First-principles data

CaMg5Sb4 (P-3m1) by r2SCAN+rVV10 -> work of adhesion to Mg(0001) by r2SCAN+rVV10 0.57 J/m², energy of the interface with Mg(0001) by r2SCAN+rVV10 0.64 J/m², wetting ratio with Mg(0001) by r2SCAN+rVV10 0.405
TiHf2N3 (I4/mmm) by r2SCAN+rVV10 -> work of adhesion to Mg(0001) by r2SCAN+rVV10 1.17 J/m², energy of the interface with Mg(0001) by r2SCAN+rVV10 1.13 J/m², wetting ratio with Mg(0001) by r2SCAN+rVV10 0.826
ScY3O (Pm-3m) by r2SCAN+rVV10 -> work of adhesion to Mg(0001) by r2SCAN+rVV10 1.81 J/m², wetting ratio with Mg(0001) by r2SCAN+rVV10 1.276
Ga4InAs4P (R3m), partner: Mg(0001), face: (1 1 0) by r2SCAN+rVV10 -> work of adhesion to Mg(0001) by r2SCAN+rVV10 1.04 J/m², wetting ratio with Mg(0001) by r2SCAN+rVV10 0.73, energy of the interface with Mg(0001) by r2SCAN+rVV10 0.50 J/m²